First-principles data

Within GGA-PBEsol, tetragonal Sc₂AuIn [P4/mmm] is found to have a B_0 of 90 GPa.
Within GGA-PBEsol, CsRbPdSi2 [P3m1] is found to have a reciprocal of the direction-averaged inverse hole effective mass of 0.639 m0, a Voigt–Reuss–Hill shear modulus of 8.09 GPa, an isotropic Young's modulus in the Voigt–Reuss–Hill (VRH) scheme of 21.32 GPa, a C11 of 18.58 GPa and a C12 of 10.34 GPa.
Within HSE, orthorhombic PbAu₂SiSe₄ [I222] is found to have a ρ_calc of 6.906 g/cm³, a mean distance to the closest neighbouring atom of 2.427 Å, a cell length a of 6.526 Å, a lattice parameter b of 7.416 Å, a lattice parameter c of 9.391 Å and a mean distance d_avg of the 8 nearest atoms from the Pb site of 3.424 Å.
tetragonal Au₉AgIn₂ [I4/mmm] (I4/mmm configuration, 56% heteroatomic pairs) was studied in r²SCAN, where its cell volume per atom equals 18.1 A^3/atom.
orthorhombic Sr₄Pd₃Au₅Sn₂Ge₆ [Fmm2] was studied in HSE, where its density of states within about 0.4 eV of the Fermi energy equals 0.353 states/eV per atom.
cubic TlMnBr₃ [Pm-3m] (same cell size and shape as TlMnCl₃) was studied in GGA-PBEsol (remark: doubtful), where its electron band mass equals 0.68 m0.
Within r²SCAN, hexagonal Zr₅AlC₂ [P-6m2] is found to have a density of states within about 0.2 eV of the Fermi energy of 0.391 states/eV per atom.
cubic Pd₃In [Pm-3m] ((110)-plane biaxial strain: +3.6%) was studied in SCAN+rVV10, where its cell volume per atom equals 16.3 A^3/atom.